First-principles data

Crystal; Symmetry; Theory; Remark; Photon energy at which the direct absorption coefficient reaches 1 μm⁻¹ [eV]; Theoretical E_onset − Eg [eV]; Photon energy at which the direct absorption coefficient reaches 10 μm⁻¹ [eV]; α_direct at λ = 589 nm [per μm]; η_max of an ideal 0.5 μm thick solar cell (direct transitions only) [%]
C14H11Cl2NO; Cc; r2SCAN+rVV10 shifted to the HSE06 gap; -; 4.52; 0.08; 4.69; 0.00; 0.0
ordered Ba₀.₅Ca₀.₅CoF₄; P1̄; r2SCAN+U shifted to the HSE06 gap; -; 5.47; 0.04; 7.67; 0.00; 0.0
C2H2Cl2N2PbS2; P212121; r2SCAN+rVV10 shifted to the HSE06 gap; -; 3.81; 0.11; 3.84; 0.00; 0.2
K2H2Po; C2/c; r2SCAN shifted to the HSE06 gap + spin-orbit coupling; -; 3.11; 0.02; 3.22; 0.00; 3.3
C₄H₆O₆Zn; P2₁/c; r2SCAN+rVV10 shifted to the HSE06 gap; -; 4.13; 0.00; 4.13; 0.00; 0.0
FrBe₂(BO₃)F₂; R32; r2SCAN shifted to the HSE06 gap; -; 8.02; 0.74; 9.14; 0.00; 0.0
C8H18Cl4Si2; P-1; r2SCAN+rVV10 shifted to the HSE06 gap; -; 5.64; 0.08; 5.99; 0.00; 0.0
MgGeTeO6; P-31c; r2SCAN shifted to the HSE06 gap; -; 4.93; 0.20; 5.81; 0.00; 0.0
C₂₄H₁₈BrCo₂KO₈; P1̄; r2SCAN+rVV10 shifted to the HSE06 gap; -; 3.36; 0.13; 4.55; 0.00; 1.6
C6H14N4S2; P-1; r2SCAN+rVV10 shifted to the HSE06 gap; -; 5.60; 0.03; 5.82; 0.00; 0.0
SrAl₂SiO₃N₂; P2₁2₁2₁; r2SCAN shifted to the HSE06 gap; -; 6.27; 0.98; 6.88; 0.00; 0.0
K₂LiRhH₆; P3̄m1; r2SCAN shifted to the HSE06 gap; -; 4.68; 0.22; 5.36; 0.00; 0.0
Ba₂MgH₆; P3̄m1; r2SCAN shifted to the HSE06 gap; -; 4.04; 0.16; 4.52; 0.00; 0.0
C₁₄H₁₂ClCoN₁₁; P2₁; r2SCAN+rVV10 shifted to the HSE06 gap; -; 4.75; 0.68; 4.81; 0.00; 0.0
Li2Nb4O11; C2/c; r2SCAN shifted to the HSE06 gap; -; 4.38; 0.25; 4.55; 0.00; 0.0
BaCuTe₂O₇; Ama2; r2SCAN shifted to the HSE06 gap; -; 3.75; 0.10; 3.79; 0.00; 0.4
NaCrTi₂O₆; C2/c; r2SCAN+U shifted to the HSE06 gap; -; 4.29; 0.10; 4.55; 0.00; 0.0
C16H34Cu2N8O2PtS4; P-1; r2SCAN+rVV10 shifted to the HSE06 gap; -; 3.67; 0.48; 4.52; 0.00; 1.3
PbFe(SeO₄)₂; C2/m; r2SCAN+U shifted to the HSE06 gap; -; 3.27; 0.39; 4.83; 0.00; 2.1
C₂H₁₅MgNO₁₁S; P1̄; r2SCAN+rVV10 shifted to the HSE06 gap; -; 7.44; 0.09; 8.09; 0.00; 0.0
C₁₅H₁₂N₄O₄S; P1̄; r2SCAN+rVV10 shifted to the HSE06 gap; -; 2.84; 0.01; 2.84; 0.00; 6.4
KCe₂Cl₄F₃; Cmmm; r2SCAN+U shifted to the HSE06 gap; -; 6.52; 1.81; 7.48; 0.00; 0.0
K3H2Cl; P-3m1; r2SCAN+rVV10 shifted to the HSE06 gap; -; 4.95; 0.11; 5.04; 0.00; 0.0
RbPH₂; C2/c; r2SCAN shifted to the HSE06 gap; -; 2.99; 0.03; 3.92; 0.00; 4.4
Cs₂KTlO₃; C2/m; r2SCAN+rVV10 shifted to the HSE06 gap; -; 3.06; 0.07; 3.48; 0.00; 3.7
LaAl₃O₆; C2/c; r2SCAN shifted to the HSE06 gap; -; 6.04; 0.34; 6.76; 0.00; 0.0
Tl₂Mn(H₂P₂O₇)₂·2H₂O; P1̄; r2SCAN+U shifted to the HSE06 gap; -; 5.30; 0.26; 6.83; 0.00; 0.0
Tl2Ti(BO3)2; R-3m; r2SCAN+rVV10 shifted to the HSE06 gap; -; 4.37; 0.61; 4.46; 0.00; 0.0
PrSI; R-3m; r2SCAN+rVV10 shifted to the HSE06 gap; 4f levels left out; 3.61; 0.33; 4.15; 0.00; 0.7
Na₂YInO₄; P2/m; r2SCAN shifted to the HSE06 gap; -; 4.24; 0.13; 5.11; 0.00; 0.0
Na₁₄Cd₂O₉; P3̄; r2SCAN shifted to the HSE06 gap; -; 2.89; 0.01; 3.33; 0.00; 5.8
Na₂CaGeCl₆; R3; r2SCAN+rVV10 shifted to the HSE06 gap; -; 5.06; 0.00; 5.11; 0.00; 0.0